Compound	Space group	Method	Result
β-NaVO(PO4)	-	r2SCAN+U	electron mass (along b) 1.7 m_e; electron mass (along a) 1.8 m_e
Sr3EuN2I2	P3m1, No. 156	r2SCAN+rVV10	electron mass (in the ab plane) 0.61 m_e; electron mass (along c) 13 m_e
C11H12CoN2O4	P-1, No. 2	r2SCAN+rVV10	electron mass (at 5° from a) 8.5 m_e; electron mass (at 6° from the normal to the ac plane) 20 m_e
calcite-type SrCO3	R-3c, No. 167	DFT-r2SCAN	electron mass (in the ab plane) 0.57 m_e; electron mass (along c) 1.6 m_e
Li3PuCl7	Cm, No. 8	r2SCAN+rVV10	electron mass (at 4° from c) 24 m_e
Tl3CeY2Se6	C2/m, No. 12	r2SCAN+rVV10	electron mass (at 4° from the normal to the bc plane) 5.3 m_e; electron mass (at 4° from c) 7.5 m_e; electron mass (along b) 9.7 m_e
NaTl2AlF6	R-3m, No. 166	DFT-r2SCAN	electron mass (in the ab plane) 0.97 m_e; electron mass (along c) 2.5 m_e
LaHgO2Cl	P21/m, No. 11	DFT-r2SCAN	electron mass (along a) 0.30 m_e; electron mass (along b) 0.88 m_e; electron mass (normal to the ab plane) 1.5 m_e
MnNpBr5	C2/c	r2SCAN+U+rVV10	electron mass (along [101]) 25 m_e
C12H14O4Zn	Cc, No. 9	r2SCAN+rVV10	electron mass (at 17° from [101]) 2.2 m_e; electron mass (at 23° from c) 6.3 m_e
Cs2Zr(IO3)6	R-3, No. 148	DFT-r2SCAN	electron mass (in the ab plane) 3.1 m_e; electron mass (along c) 2.8 m_e
CuInHfS3	P21/m, No. 11	DFT-r2SCAN	electron mass (along b) 0.35 m_e; electron mass (at 2° from a) 2.1 m_e; electron mass (at 2° from the normal to the ab plane) 38 m_e